compound, theory, energy relative to the initial configuration [eV]
"Si: silicon with 2 B added and 4 Si removed, in charge state −1, structure 4ae538", r²SCAN, -0.43